First-principles data

crystal  case  functional  binding energy E$_{b}$ for $\mathrm{In_{Hf}}^{-}$ + $\mathrm{Mg_{Hf}}^{0}$ → ($\mathrm{In_{Hf}}$-$\mathrm{Mg_{Hf}}$)$^{-}$ (isolated defects minus complex) [eV]  binding energy E$_{b}$ for $\mathrm{In_{Hf}}^{-}$ + $\mathrm{Mg_{Hf}}^{2-}$ → ($\mathrm{In_{Hf}}$-$\mathrm{Mg_{Hf}}$)$^{3-}$ (isolated defects minus complex) [eV]
baddeleyite-type hafnium(IV) oxide  defect pair of an In dopant on a Hf site and a Mg dopant on a Hf site ($\mathrm{In_{Hf}}$–$\mathrm{Mg_{Hf}}$)  r2SCAN  0.49  -0.32